Simulation summary

Formula  Space group  Case  Method  Average DOS within approximately ±0.4 eV of the Fermi level [states/eV per atom]
tetragonal Pt6AuSn  P4/mmm  Ga_Au defect, 1 in 4  DFT-PBEsol  0.839